First-principles data

| formula | system | theory | remark | result |
|---|---|---|---|---|
| gas-phase reaction CH3NC(CH3)NCO → CH3NC(CH3)N + CO | - | a collision-limit estimate on CCSD(T)//PBE0-D3(BJ) with Lindemann falloff | not checked against measurements; the program warned about an electronic state; a species has a lower, rearranged form; the products need a change of spin | log10 of an upper bound on the rate constant in s⁻¹ (300 °C, in 100 Pa of N2) -11.2 |
| the gas-phase dissociative ionization e⁻ + IrOCl3 → IrOCl2⁺ + Cl + 2 e⁻ | - | ωB97M-V//ωB97X-D3(BJ) | not checked against measurements | thermochemical threshold energy at 0 K 11.82 eV |
| gaseous WO2(OiPr)2⁻ | doublet, anion of: diisopropoxodioxotungsten | ωB97X-D3(BJ) | - | Hirshfeld charge on the W atom 0.63 e; Hirshfeld charge on each lone O on the central W -0.48 e; least positive Hirshfeld charge on one isopropoxo ligand -0.35 e; most positive Hirshfeld charge on one isopropoxo ligand -0.30 e; Hirshfeld spin population on the W atom 0.81; Hirshfeld spin population on each lone O on the central W 0.01 |
| electron-attachment-induced fragmentation of vapor-phase HCOOH into HOCO⁻ and neutral H | parent molecule: formic acid | B2GP-PLYP-D3(BJ)//ωB97X-D3(BJ) | not checked against measurements | thermochemical threshold energy at 0 K 2.76 eV |